First-principles data

Compound  Symmetry  Case  Functional  Remark  Result
amorphous In-Ga oxide (In:Ga = 2:1)  -  O atom (bonded to 4 In; 3.90 Å from the defect) at interstitial H (charge +1; as a hydroxyl; nearest metals In at 2.3 Å, In at 2.5 Å, In at 2.8 Å, In at 2.8 Å and In at 2.8 Å)  DFT (r2SCAN)  not checked against measurements; a learned potential made the glass; without the cell's charged background, about 0.2 eV higher per unit of positive charge; with the core hole its sign may differ  O 1s binding energy shift in the initial-state approximation, relative to the O mean in the pristine film -0.36 eV; initial-state O 1s core-level binding energy shift relative to the same atom in the defect-free structure -0.07 eV
RuF3* → RuF2* + F* on Al/Ru-terminated RuAl(110)  -  -  r²SCAN+rVV10//rev-vdW-DF2  the same calculation in rev-vdW-DF2 missed its lab check; the energy of spin polarization is rev-vdW-DF2's; the slab's lower magnetic state isn't used; further bonds break past the saddle  Ea from the adsorbed reactant 0.65 eV
a 2-atom Al cluster on bare rutile TiO2(110)  -  lowest form found, unreacted with the surface  DFT-PBEsol  the same calculation in r2SCAN+rVV10 missed its lab check; an atom lies within the surface; the lowest form lies wholly beneath the top layer; depends on the slab's thickness  energy per atom relative to the bulk metal -1.23 eV; binding energy per atom relative to free atoms (positive = bound) 5.04 eV
W2C  P-31m, No. 162  N interstitial defect, another low site, N next to 6 W and 1 C, host C displaced off the lattice sites, 2.02 Å from the nearest ideal W site  DFT (r2SCAN)  -  q_Bader(N) -1.60 e; V_Bader(N) 8.6 Å3
the reaction AlH(CH3)2* → AlH(CH3)* + CH3* on Al/Ni-terminated NiAl(110) precovered with 7.5 Cl per nm²  -  0.94 nm² cell  optB88-vdW//rev-vdW-DF2  the same calculation in rev-vdW-DF2 missed its lab check on clean surfaces' barriers; the layer rearranges into a higher form than its reference, and a lower one may exist  Ea from the adsorbed reactant 0.38 eV
Ga–Sb bond cleavage in Ga(OH)2(H2O)-SbH2 (a cluster model of GaSb) by HF in aqueous solution  -  3 further explicit waters, etchant at 1 mol/L, an alternative to the lowest path found, a path on which the metal first binds the new group  ωB97M-V/SMD//B3LYP-D4  this method missed its lab check; the metal has fewer neighbors than in many solids, so may react far more easily than its film; the metal may hold too few waters; ωB97M-V's barriers on metals are below measured ones  Δ‡G at 25 °C (greatest increase from the reactants or any preceding local minimum) 109.2 kJ/mol
monoclinic Ga2O3  -  Be on the Ga site, charge 0, spin 1/2, on the Ga site with 4 O at a mean 1.84 Å, about Cs symmetry, nucleus: O with 1 Be at 1.60 Å and 2 Ga at 1.83 to 1.94 Å, 2.69 Å from the atom with the most spin, mean of 2 alike  r²SCAN on HSE06 geometries  in a test radical the isotropic part was over 25% off the all-electron value  isotropic ¹⁷O HFCC -5.23 MHz; ¹⁷O anisotropic HFCC A_aniso (A∥ = A_iso + 2A_aniso) -6.84 MHz
CH3CH(CH3)OH(ads) → CH3CH(CH2)OH(ads) + H(ads) on Me-amd-precovered (2.5 nm⁻²) Ir(111)  -  1.61 nm² cell, Me-amd: N,N'-dimethylacetamidinate  RPBE//rev-vdW-DF2  it binds differently on the clean surface; the clean surface's cell may differ in width  ETS(covered) − ETS(clean), both relative to the gas phase 0.72 eV